First-principles data

## BAlN2 (No. 156)
PBEsol results
lowest ω_opt(Γ) (< 0 if imaginary): 301.7 cm⁻¹